r²SCAN+rVV10 predicts that the (10-1) surface of Ba5LaS6 [C2/m] (ending in S over Ba5LaS4) has a γ_surf of 0.52 J/m^2.
r2SCAN predicts that BaBiO₂Cl (010) [Cmcm] (Cl-terminated, with Ba beneath) has a γ_surf of 0.32 J/m^2.
r2SCAN gives the (001) surface of NiGa5 [I4/mcm] (ending in half a plane of Ga over 2 Ga) a γ_surf of 0.91 J/m^2.
r2SCAN gives the (001) surface of α-Hf2O(PO4)2 [C2/m] (ending in HfO3 over OP) a γ_surf of 0.90 J/m^2.
r2SCAN predicts that the (10-10) surface of Ti5Ga3 [P63/mcm] (ending in Ga over Ti) has a γ_surf of 2.07 J/m^2.
r2SCAN gives the (100) surface of Ba3IrO5 [Immm] (ending in Ba3IrO5 over Ba3IrO5) a γ_surf of 0.95 J/m^2.
r2SCAN gives Heusler ScNi₂Sn (111) [Fm3̄m] (terminated by half a layer of Sc, with Ni beneath) a γ_surf of 1.75 J/m^2.
r2SCAN gives Mg₆Si₂N (110) [Fm3̄m] (terminated by half a layer of Mg, with Mg₂Si₂N beneath) a γ_surf of 1.00 J/m^2.